Simulation summary

## Ca3In (P63/mmc, no. 194)
DFT-r2SCAN results
volume per atom: 33 Å3/atom

## CaPd3Te (P21/m, no. 11)
DFT-HSE06 results
calculated band gap: 0.0 eV

## Cs3Er3US8 (R-3m, no. 166)
r2SCAN+rVV10 shifted to the HSE06 gap results
real part of the refractive index at 589 nm with the electric field perpendicular to c: 2.18
c-axis refractive index at 589 nm: 2.05

## CaFe4(PO4)4 (P-1)
r2SCAN+U results
density of states effective mass for electrons: 20 m₀
N_c at room temperature: 2.3e+21 cm⁻³
energy separation to the next conduction band of the same spin: 0.10 eV
effective hole mass for density of states calculations: 21 m₀
effective density of states in the valence band at room temperature: 2.4e+21 cm⁻³
VB1–VB2 splitting in the spin channel of the VBM: 0.02 eV

## C18H10Cl2N2O (P-1)
r2SCAN+rVV10 results
hole effective mass at 14° from the normal to the bc plane: 9.4 m₀
hole effective mass at 2° from the b axis: 17 m₀

## Ca2Pd5Au5 (Pmmm)
DFT-r2SCAN results
interband contribution to ε_2 at 0.5 eV: 35
interband contribution to ε_2 at 0.75 eV: 23
interband contribution to ε_2 at 1 eV: 23
interband contribution to ε_2 at 1.25 eV: 25
interband contribution to ε_2 at 1.5 eV: 28
interband contribution to ε_2 at 2 eV: 19

## KCoBr4 (Fddd, no. 70)
r2SCAN+U+rVV10 results
ΔE_f: -0.9 eV atom⁻¹

## elpasolite-type (NH4)2NaInF6
DFT-r2SCAN results
n(In 5s) per atom summed over filled states: 0.4
occupied In 5s band center relative to the valence band maximum: -3.45 eV
n(In 5p) per atom summed over filled states: 0.5
occupied In 5p band center relative to the valence band maximum: -1.81 eV
n(N 2p) per atom summed over filled states: 4.2
occupied N 2p band center relative to the valence band maximum: -5.69 eV